Computed values

## MnAg7 (space group Fm-3m)
r2SCAN results
log moment slope with log volume: 0.24
hydrostatic bulk modulus: 101 GPa